1. trirutile MgBi2O6: TM volume 12.9 Å³/atom
2. YB6 (Pm-3m), +1% equibiaxial strain in (110): DFT-r2SCAN volume 9.9 Å³/atom
3. Sn5S7 (P-3m1), +1.6% biaxial strain in the (0001) plane: DFT (LDA) volume 22.2 Å³/atom
4. SrCuO6I (P-31c), -2% equibiaxial strain in (0001): DFT-PBEsol volume 13.4 Å³/atom